DFT results

crystal & theory & remark & result \\
\hline
a single Ag adatom at an A step (with a square microfacet) of Al(111) & transition-state theory on RPBE with r2SCAN+rVV10's prefactor & the same calculation in r2SCAN+rVV10 missed its lab check on barriers & jump rate per path over the step edge to the lower terrace at 25 °C 6.5e+10 s⁻¹ \\
a single Mg adatom at an A step (with a square microfacet) of Zn(0001) & transition-state theory on r2SCAN+rVV10 & this method missed its lab check on barriers; only a scale, as the barrier is under 3 kT & jump rate per path over the step edge to the lower terrace at 25 °C 3.4e+11 s⁻¹; jump rate per path over the step edge to the lower terrace at 100 °C 4.5e+11 s⁻¹; jump rate per path over the step edge to the lower terrace at 250 °C 6.3e+11 s⁻¹; jump rate per path over the step edge to the lower terrace at 400 °C 7.5e+11 s⁻¹ \\